{"compound": "TaNbC2 (tantalum niobium carbide)", "space_group": "C2/m, No. 12", "method": "DFT-r2SCAN", "ratio of the second-largest to the largest principal plasma energy": 0.98, "planar-surface αs [%]": 35, "light transmittance τv of a layer of thickness 10 nm under daylight illumination [%]": 44, "LSPR quality factor −ε′/ε″ (λ = 633 nm)": 0.63, "R(633 nm) [%]": 58, "633 nm reflectivity contrast between light polarizations [points]": 1}
{"compound": "CrIr3", "space_group": "P-6m2", "method": "DFT-r2SCAN", "E_form [eV atom⁻¹]": -0.1}
{"compound": "Cr2SiB2", "space_group": "Cmmm", "system": "(041) surface, no spin", "method": "DFT-r2SCAN", "electron work function [eV]": 4.6}
{"compound": "Ga4HgAs4Se(010) slab", "space_group": "Imm2, No. 44", "method": "r²SCAN+rVV10", "surface energy per unit area [J/m2]": 0.6}
{"compound": "CuZn2AlTe4 (copper zinc aluminum telluride)", "space_group": "I-4, No. 82", "method": "DFT-r2SCAN", "bulk modulus B0 [GPa]": 53}
{"compound": "ScZr6N8 (scandium zirconium nitride)", "space_group": "Fm-3m, No. 225", "method": "r²SCAN with the coupling to phonons", "electronic heat capacity coefficient calculated with r2SCAN, after any correction for spin-orbit interaction [mJ/(mol K²)]": 8.08}
{"compound": "Cd3Nb6O11 (cadmium niobium oxide)", "space_group": "P-3m1, No. 164", "method": "r²SCAN+rVV10", "bulk modulus B0 [GPa]": 190}
{"compound": "Ce3ZrO8 (cerium zirconium oxide)", "space_group": "P4/mmm, No. 123", "method": "DFT-HSE06", "theoretical electronic band gap [eV]": 3.6}
{"compound": "Ta2Be3Zn", "space_group": "P63/mmc", "system": "(11-20) surface", "method": "r²SCAN+rVV10", "electron work function [eV]": 4.8}
{"compound": "Ta2NbB4 (tantalum niobium boride)", "space_group": "Immm, No. 71", "method": "DFT-r2SCAN", "net magnetization [Bohr magnetons per atom]": 0.0}
{"compound": "SrGaTaO5 (strontium gallium tantalum oxide)", "space_group": "C2/c, No. 15", "method": "DFT-r2SCAN", "a-axis lattice thermal conductivity at 300 K (r2SCAN, phonon BTE) [W/(m·K)]": 4.45, "b-axis lattice thermal conductivity at 300 K from the Boltzmann transport equation with r2SCAN [W/(m·K)]": 3.13, "c-axis κ_lat at 300 K from first-principles Boltzmann transport (r²SCAN) [W/(m·K)]": 4.18, "phonon mean free path at which the normalized cumulative κL reaches 0.5 (BTE with r2SCAN, T = 300 K) [nm]": 21.7, "isotopically pure average lattice thermal conductivity at 300 K (r2SCAN, BTE) [W/(m·K)]": 4.16, "four-phonon scattering rate of heat-carrying phonons normalized to their total rate at 300 K (Boltzmann equation, r2SCAN functional) [%]": 8.5}
{"compound": "Mg4CdSe5 (magnesium cadmium selenide)", "space_group": "P3m1, No. 156", "method": "DFT-r2SCAN", "E_form [eV atom⁻¹]": -1.3}
{"compound": "BaP4Te2", "space_group": "Pnma, No. 62", "method": "phonons at Γ and the response to a field (r²SCAN+rVV10)", "static dielectric constant εs (AMSET input)": 14.7, "effective polar optical phonon energy [meV]": 12}
{"compound": "BeAg2GeO4", "space_group": "I-4, No. 82", "method": "r²SCAN's bands fitted to HSE06's (with spin-orbit coupling)", "Eg used (HSE06+SOC) [eV]": 2.16}
{"compound": "Mg2Si2AsP3", "space_group": "C2, No. 5", "method": "DFT-r2SCAN", "E_form [eV atom⁻¹]": -0.5}
{"compound": "Nb2Te4O13", "space_group": "Pc, No. 7", "method": "TASK", "theoretical electronic band gap [eV]": 3.4}
{"compound": "Al2CS", "space_group": "I-42d, No. 122", "method": "r²SCAN+rVV10", "volume per atom [Å^3/atom]": 15}
{"compound": "Si2S", "space_group": "Cmcm, No. 63", "method": "HSE06 with spin-orbit coupling", "signed inversion gap at the HSE06 level (positive if normal, negative if inverted) [eV]": 1.61, "Eg (HSE06+SOC) [eV]": 0.69, "topologically nontrivial band gap calculated with HSE06 [eV]": 0.00}
{"compound": "HfW2O8", "space_group": "C2/c", "method": "Boltzmann equation in r²SCAN+rVV10", "relative coherence contribution to the lattice thermal conductivity at 300 K (BTE, r2SCAN) [%]": 14.00, "ratio of κL in the most conductive direction to that in the least conductive at 300 K (Boltzmann transport, r²SCAN)": 1.30, "worst-direction phonon thermal conductivity kph at 300 K (Boltzmann transport, r2SCAN) [W/(m·K)]": 2.56, "mean phonon Γ/ω at 300 K (r2SCAN BTE) [%]": 2.16, "average lattice thermal conductivity at 300 K (r2SCAN+rVV10) [W/(m·K)]": 2.96}
{"compound": "NiBSe3", "space_group": "C2/m, No. 12", "method": "r²SCAN+rVV10", "volume per atom [Å^3/atom]": 18}
{"compound": "BaDyCuTe3 (barium dysprosium copper telluride)", "space_group": "Cmcm, No. 63", "method": "DFT-r2SCAN", "lattice contribution to the thermal conductivity at 300 K, maximized over direction (Boltzmann equation, r2SCAN functional) [W/(m·K)]": 2.02}
{"compound": "SiPN3", "space_group": "P21", "method": "DFT-r2SCAN", "crystallographic density Dx [g/cc]": 3.00, "E_hull (compound itself excluded from the hull) [meV atom⁻¹]": 10, "E_coh per atom [eV atom⁻¹]": 5.30}
{"compound": "La2InTe (lanthanum indium telluride)", "space_group": "R-3m, No. 166", "method": "DFT-r2SCAN", "crystallographic density Dx [g/cc]": 6.16, "E_hull (compound itself excluded from the hull) [meV atom⁻¹]": 95, "E_coh per atom [eV atom⁻¹]": 4.30, "total DOS at the Fermi energy [per eV per atom]": 0.53}
{"compound": "Mg3ZnSe4 (magnesium zinc selenide)", "space_group": "P-43m, No. 215", "method": "DFT-HSE06", "theoretical smallest valence-to-conduction band separation at the same k-point [eV]": 3.17, "crystallographic density Dx [g/cc]": 3.69, "E_hull (compound itself excluded from the hull) [meV atom⁻¹]": 14}